Calculated properties

1. triclinic C₇H₆Cl₂O₃S (P-1): r²SCAN+rVV10 shear modulus of elasticity 4.2 GPa, Young's modulus 11.4 GPa, Poisson's ratio ν 0.37, mass per unit volume 1.77 g cm⁻³, B 13.6 GPa, AU 5.2
2. trigonal BiGaWO₆ (P-31c): r2SCAN meta-GGA shear modulus of elasticity 65.4 GPa, Young's modulus 171 GPa, Poisson's ratio ν 0.31, mass per unit volume 8.13 g cm⁻³, B 144 GPa, AU 0.80